Within DFT (PBEsol), Ta_Co in hcp Co (remark: the same calculation in RPBE missed its lab check) is found to have a principal value of the isotropic elastic dipole tensor, P (positive = expansive) of 8.5 eV. the gas-phase reaction AlCl2(OiPr) → AlHCl2 + Me2CO was studied in ωB97M(2)//PBE0-D3(BJ) (remark: not checked against measurements; the saddle lies below the separated products), where its single-step barrier height in enthalpy at 298 K equals 121.8 kJ/mol.